Calculated properties

Calculations on a surface Ir atom (bonded to H and 9 Ir; 1.2 Å below the adsorbate-free surface's top heavy atom) beside intact adsorbed AlH3(NMe3) on Ir(111)-(2×2) with 0.25 ML of O in fcc sites (θ = 0.98 nm⁻²) with r2SCAN+rVV10 (remark: at best metastable, as a reacted form is lower) yield a bonded Ir–H distance of 2.02 Å, a min. Ir-Ir bond distance of 2.70 Å and a longest Ir–Ir bond of 2.72 Å.